DFT results

Compound  Symmetry  Case  Method  Result
rhombohedral ZnIrZr6  R-3, No. 148  193Ir Mössbauer spectrum  DFT (r2SCAN)  iridium isomer shift referenced to metallic iridium 1.70 mm/s
cubic Al4Zn4Sr3  I-43m, No. 217  -  DFT (r2SCAN)  magnitude of e²qQ/h at the Zn site 4.96 MHz; Zn NQR frequency ν_NQR (highest line) 1.49 MHz; V_zz(Al) 0.49 ×10²¹ V/m²; asymmetry parameter of the electric field gradient at Al 0.00; magnitude of e²qQ/h at the Al site 1.72 MHz; Al NQR frequency ν_NQR (highest line) 0.517 MHz
HgTl2S  R3m  -  hybrid DFT (HSE06)  calculated SOC-corrected band gap 0.00 eV
triclinic C12H8N2O9P2VZn2  P-1, No. 2  -  r2SCAN+rVV10  intralayer electron effective mass 4.5 m_e; electron density-of-states effective mass 5.9 m_e; effective conduction band density of states (300 K) 3.6e+20 cm⁻³; energy separation to the next conduction band of the same spin 0.13 eV; energy separation to the opposite-spin conduction band minimum 0.00 eV; valence band DOS mass 14 m_e
Sr2Pt3Zn5  Ibam  -  DFT (r2SCAN)  D(E_F) with spin-orbit interaction 0.44 per eV per atom
tetragonal SnNbTiHf  P4mm, No. 99  -  DFT (r2SCAN)  closest Ti–Nb contact distance 2.87 Å; closest Hf–Nb contact distance 2.92 Å; closest Ti–Sn contact distance 2.95 Å
tetragonal Ru2YGeP  I4mm, No. 107  -  DFT (r2SCAN)  Fermi-level DOS projected onto Y 4d orbitals (per eV per Y atom) 0.43; Fermi-level DOS projected onto Ru 4d orbitals (per eV per Ru atom) 0.37; Fermi-level DOS projected onto Ge 4s orbitals (per eV per Ge atom) 0.024; Fermi-level DOS projected onto Ge 4p orbitals (per eV per Ge atom) 0.12; Fermi-level DOS projected onto P 3p orbitals (per eV per P atom) 0.10
cubic Al3RuSc  Pm-3m, No. 221  -  DFT (r2SCAN)  imaginary part of the interband dielectric function at 3 eV 12; imaginary part of the interband dielectric function at 5 eV 9.7
AlZr2N MAX phase  -  -  DFT (r2SCAN)  R at λ = 450 nm 55 %; R at λ = 550 nm 52 %; R at λ = 633 nm 47 %; R at λ = 650 nm 47 %
cubic Al2La6ON  Fm-3m, No. 225  -  r2SCAN+rVV10  bulk modulus K 71 GPa
tetragonal BiAu4Pd3  I4/mmm, No. 139  -  DFT (r2SCAN)  modulus of elasticity in shear 20.8 GPa; Young's modulus of elasticity 59.3 GPa; Poisson's ratio (μ) 0.43; volumetric mass density 15.4 g cm⁻³; K 138 GPa; universal anisotropy index A^U 0.66
tetragonal Zn4Au5Ni  P4/mmm, No. 123  -  DFT (r2SCAN)  ħω_p 7.49 eV; r.m.s. Fermi speed 10.1 ×10⁵ m/s; bulk resistivity × electron mean free path 9.31 ×10⁻¹⁶ Ω m²; minimum unscreened plasma frequency 7.16 eV; maximum plasma frequency 7.65 eV; ρλ product along the best axis 8.68 ×10⁻¹⁶ Ω m²